single hafnium adatom at an A-type step, with its square microfacet, on Ni(111) | transition-state theory on RPBE (remark: the same calculation in r2SCAN+rVV10 missed its lab check on barriers) | k$_{hop}$,down per path (T = 25 °C): 3.8e-05 s⁻¹ | k$_{hop}$,down per path (T = 100 °C): 0.073 s⁻¹ | k$_{hop}$,down per path (T = 250 °C): 400 s⁻¹ | k$_{hop}$,down per path (T = 400 °C): 48000 s⁻¹
a single Cu adatom at an A step (with a square microfacet) of Zr(0001) | transition-state theory on r2SCAN+rVV10 with PBEsol's prefactor (remark: this method missed its lab check on barriers; the slab's magnetism may be an artefact) | k$_{hop}$,down per path (T = 25 °C): 6.8 s⁻¹ | k$_{hop}$,down per path (T = 100 °C): 1400 s⁻¹ | k$_{hop}$,down per path (T = 250 °C): 600000 s⁻¹ | k$_{hop}$,down per path (T = 400 °C): 1.7e+07 s⁻¹
single titanium adatom at an A-type step, with its square microfacet, on Ag(111) | transition-state theory on RPBE with r2SCAN+rVV10's prefactor (remark: the same calculation in r2SCAN+rVV10 missed its lab check on barriers; the adatom is metastable, as it's lower once it enters or rearranges the surface) | k$_{hop}$,down per path (T = 25 °C): 700 s⁻¹ | k$_{hop}$,down per path (T = 100 °C): 56000 s⁻¹ | k$_{hop}$,down per path (T = 250 °C): 8.2e+06 s⁻¹ | k$_{hop}$,down per path (T = 400 °C): 1.3e+08 s⁻¹
single copper adatom at an A-type step, with its square microfacet, on Mg(0001) | transition-state theory on PBEsol with r2SCAN+rVV10's prefactor (remark: the same calculation in r2SCAN+rVV10 missed its lab check on barriers; the adatom is metastable, as it's lower once it enters or rearranges the surface) | k$_{hop}$,down per path (T = 25 °C): 3e+07 s⁻¹ | k$_{hop}$,down per path (T = 100 °C): 2.9e+08 s⁻¹ | k$_{hop}$,down per path (T = 250 °C): 3.9e+09 s⁻¹ | k$_{hop}$,down per path (T = 400 °C): 1.7e+10 s⁻¹
single molybdenum adatom at an A-type step, with its square microfacet, on Au(111) | transition-state theory on PBEsol with r2SCAN+rVV10's prefactor (remark: the same calculation in r2SCAN+rVV10 missed its lab check on barriers; the adatom is metastable, as it's lower once it enters or rearranges the surface) | k$_{hop}$,down per path (T = 25 °C): 810 s⁻¹ | k$_{hop}$,down per path (T = 100 °C): 61000 s⁻¹ | k$_{hop}$,down per path (T = 250 °C): 8.5e+06 s⁻¹ | k$_{hop}$,down per path (T = 400 °C): 1.3e+08 s⁻¹
a single Pd adatom at a close-packed step of Ir(100) | transition-state theory on RPBE with r2SCAN+rVV10's prefactor (remark: the same calculation in r2SCAN+rVV10 missed its lab check on barriers) | k$_{hop}$,down per path (T = 25 °C): 0.0012 s⁻¹ | k$_{hop}$,down per path (T = 100 °C): 1.5 s⁻¹ | k$_{hop}$,down per path (T = 250 °C): 5100 s⁻¹ | k$_{hop}$,down per path (T = 400 °C): 460000 s⁻¹
a single In adatom at a B step (with a triangular microfacet) of Hf(0001) | transition-state theory on PBEsol (remark: the same calculation in r2SCAN+rVV10 missed its lab check on barriers) | k$_{hop}$,down per path (T = 25 °C): 0.036 s⁻¹ | k$_{hop}$,down per path (T = 100 °C): 20 s⁻¹ | k$_{hop}$,down per path (T = 250 °C): 27000 s⁻¹ | k$_{hop}$,down per path (T = 400 °C): 1.5e+06 s⁻¹